[GGA-PBE] TiWO5 (Cc), +0.8% biaxial strain in the (100) plane: me* = 1.42 m₀
[GGA-PBEsol] S3Se2Zn5 (#160): me* = 0.14 m₀